{"compound": "Nb2O5", "space_group": "I4/mmm", "method": "PBE+D2", "remark": "doubtful: it includes the strain energy of another functional's geometry", "formation energy [eV/atom]": -2.50, "measured": "Nb2O5 (phase not stated): formation enthalpy -455.2 kcal/mol (298 K, combustion calorimetry)"}
{"compound": "rhombohedral HfLi8O6", "space_group": "R-3, no. 148", "system": "(0001)-plane biaxial strain: +2%", "method": "PBEsol", "volume [Å³/atom]": 9.2}
{"compound": "tetragonal Cd2SeTe", "space_group": "P-4m2, no. 115", "method": "PBE", "formation energy [eV/atom]": -0.49}
{"compound": "monoclinic HfZnSi2O7", "space_group": "C2, no. 5", "method": "MACE-MPA-0 (machine-learned potential)", "volume [Å³/atom]": 11.9}
{"compound": "monoclinic Ga2Na2S3Se", "space_group": "Pm, no. 6", "method": "PBEsol", "remark": "doubtful: it includes the strain energy of another functional's geometry", "formation energy [eV/atom]": -0.53}
{"compound": "monoclinic InGaO3", "space_group": "Cm, no. 8", "method": "PBE", "density [g/cm³]": 6.092, "mean distance to the nearest neighbour [Å]": 1.963, "lattice constant a [Å]": 12.89, "lattice constant b [Å]": 3.272, "lattice constant c [Å]": 6.133, "β of the conventional cell [°]": 101.3}
{"compound": "Li4OI2", "system": "atomically thin sheet, +1.5% equibiaxial in-plane strain", "method": "HSE06", "ionization energy [eV]": 6.67}
{"compound": "PbSi3C3Sn", "space_group": "P3m1", "method": "PBE", "remark": "doubtful: it includes the strain energy of another functional's geometry", "formation energy [eV/atom]": 0.44}
{"compound": "cubic sodium yttrium chloride (Na3YCl6)", "space_group": "Fm-3m, no. 225", "method": "PET-OMat-S (machine-learned potential)", "formation energy [eV/atom]": -2.04}
{"compound": "orthorhombic titanium orthosilicate (TiSiO4)", "space_group": "Cmmm, no. 65", "system": "(001)-plane biaxial strain: -0.5%", "method": "rigid-ion Morse (force field)", "volume [Å³/atom]": 9.3}
{"compound": "rhombohedral Sn4Ir3Fe", "space_group": "R3, no. 146", "system": "(0001)-plane biaxial strain: +1.6%", "method": "MACE-MPA-0 (machine-learned potential)", "remark": "not the ground state", "volume [Å³/atom]": 17.5}
{"compound": "CsCl-type HfRu", "method": "r2SCAN", "bulk modulus [GPa]": 213}